Calculated properties

| Formula | Space group | Case | Functional | Theoretical band gap Eg [eV] | lab value |
|---|---|---|---|---|---|
| carbon ditelluride (CTe2) | No. 136 | at 8 GPa | v2-sregTM | 0.00 | - |
| alpha-lithium nitride | - | -2% biaxial strain in the (0001) plane | GW (G0W0 from PBE) | 1.79 | unstrained Li3N (P6/mmm): band gap 2.2 eV (300 K) |
| AlAuZnTe4 | No. 82 | - | AM05 | 0.00 | - |
| NiAu2 | C2/m | - | PBEsol | 0.00 | - |
| zinc-blende HgSe | F-43m | - | r2SCAN | 0.00 | band gap 0.0 eV (zero-gap material) |
| CoLiNa2H6 | No. 225 | - | HSE06 | 4.58 | - |
| CuCo | No. 221 | - | r²SCAN+SOC | 0.00 | - |
| MoNb2Ge2Si4 | No. 5 | at 6 GPa | WC | 0.00 | - |
| Hg3CdS2Se2 | Cmm2 | on the lattice of Hg3PbS2Se2 | revM11 | 4.84 | - |
| SnSi5 | No. 155 | - | HSE06 | 0.89 | - |
| Al4GaB3N8 | No. 156 | - | evGW@r²SCAN | 2.65 | - |
| RbFr3BrCl3 | No. 38 | - | DD-r²SCANH | 7.18 | - |
| In3Al3As5Sb | P3m1 | - | HSE06 | 0.20 | - |
| C18H12CuS12 | No. 2 | - | HSE06+D3(BJ) | 0.00 | - |
| AgC6F5 | Cmcm | +1.12% shear strain between [001] and [100] | LDA | 2.90 | - |
| Ga3Al3S6TeSe2 | No. 8 | +2% biaxial strain in the (001) plane | HSE06 | 1.56 | - |
| Pb3MgSe2Te2 | No. 160 | -3% biaxial strain in the (10-10) plane | MS2 | 0.64 | - |
| stannic oxide (SnO2) | No. 227 | -2.4% uniaxial strain along [110] | r2SCAN | 2.58 | unstrained SnO2 (P42/mnm): band gap 3.5 eV (approximate) |
| V3Mn3Sb2 | R32 | - | PBEsol+DMFT | 0.00 | - |
| Co4Ga3Sn | P4/mmm | +1.5% uniaxial strain along [100] | PBEsol | 0.00 | - |
| RhScGe | No. 189 | -0.8% uniaxial strain along [11-20] | HISS | 0.00 | - |
| Sc4P3S | Cmmm | +0.8% biaxial strain in the (100) plane | LDA | 0.00 | - |
| Sn4ZnCu3La2 | No. 115 | - | mBEEF | 0.00 | - |
| GaFe4Hf3 | No. 166 | - | HSE06 | 0.00 | - |